DFT results

| Formula | System | Functional | Remark | Result |
|---|---|---|---|---|
| TiF2 adsorbed on Al-terminated γ-TiAl(110) precovered with 17.5 Al per nm² | 1.37 nm² surface supercell | optB88-vdW//rev-vdW-DF2 | the same calculation in rev-vdW-DF2 missed its lab check on clean surfaces | formation energy referenced to solid Ti and gas-phase HF and H2 -3.65 eV; E_ads − E_ads(clean surface), positive if weaker 0.51 eV |
| atomic H adsorbed on Ir(211) precovered with 2.2 (Cp) per nm² | 1.82 nm² cell | RPBE//rev-vdW-DF2 | the same calculation in rev-vdW-DF2 missed its lab check on clean surfaces | formation energy relative to H2(g) -0.45 eV |